1. AlCo₃Nb₂ (space group P6₃/mmc, hexagonal), (10-10) surface plane, 4.2 Å film: HSEsol theoretical band gap 0.0 eV
2. RbIF (space group I4/mmm, tetragonal), (001) surface plane, 10.3 Å film: r2SCAN meta-GGA (remark: doubtful) shortest distance between two atoms 2.699 Å